First-principles data

monoclinic Mo8 Ta1 V2 [C2/m, #12] was studied in r2SCAN, where its spectral reflectance R(λ) at 450 nm equals 58 %, its spectral reflectance R(λ) at 550 nm equals 58 %, its spectral reflectance R(λ) at 633 nm equals 60 % and its spectral reflectance R(λ) at 650 nm equals 61 %.
Within r2SCAN, tetragonal Ba4 Bi3 O10 [I4/mmm, #139] is found to have a K0 of 109 GPa.
Within r2SCAN, rhombohedral O12 Rb2 Sb3 U1 [R-3m, #166] is found to have an average Bader volume of Rb of 29.5 Å3, an average Bader volume of U of 14.0 Å3, an average Bader volume of Sb of 8.8 Å3 and an average Bader volume of O of 15.7 Å3.
TaAuZn [P4/nmm] was studied in r2SCAN, where its electronic DOS at the Fermi energy equals 0.36 per eV per atom.